Calculated properties

| Crystal | Case | Functional | Remark | Gibbs energy of activation at 25 °C taken as the largest increase from the reactants or any preceding minimum [kJ/mol] | Decadic logarithm of the Eyring–Polanyi rate per bond in s⁻¹ at 25 °C in neat water |
|---|---|---|---|---|---|
| aqueous-phase Si–C bond cleavage by H2O in a Si(OSiH3)3-CH3 cluster model of low-k organosilicate glass | 3 further explicit waters, in pure water, associative path | LC-ωPBE-D3(BJ)/SMD//B3LYP-D4 | this method missed its lab check | 205.0 | -23.1 |